Al3GaCu4La2 (P-4m2) by r²SCAN => unscreened intraband plasma energy 4.71 eV, minimum principal-axis bare plasma energy ħω_p,min 4.00 eV, lowest plasmon energy ħω_pl 13.19 eV, quasi-static Q_LSPR (−ε_1/ε_2) at 633 nm 0.17, absorptance averaged over the solar spectrum in the opaque limit 37 %, daylight transmittance of a 10 nm film 32 %
Ga7AgLa2 (P-4m2) by r²SCAN => unscreened intraband plasma energy 2.79 eV, minimum principal-axis bare plasma energy ħω_p,min 1.61 eV, lowest plasmon energy ħω_pl 13.32 eV, quasi-static Q_LSPR (−ε_1/ε_2) at 633 nm 0.07, absorptance averaged over the solar spectrum in the opaque limit 36 %, daylight transmittance of a 10 nm film 16 %
Pd7Bi (Fm-3m) by r²SCAN => unscreened intraband plasma energy 3.07 eV, quasi-static Q_LSPR (−ε_1/ε_2) at 633 nm 0.46, absorptance averaged over the solar spectrum in the opaque limit 34 %, daylight transmittance of a 10 nm film 21 %, mean ε2 over 800–2500 nm (interband only, no Drude term) 58
In5Sc (Cmmm) by r²SCAN => unscreened intraband plasma energy 5.94 eV, minimum principal-axis bare plasma energy ħω_p,min 5.72 eV, lowest plasmon energy ħω_pl 11.77 eV, quasi-static Q_LSPR (−ε_1/ε_2) at 633 nm 0.81, absorptance averaged over the solar spectrum in the opaque limit 23 %, daylight transmittance of a 10 nm film 14 %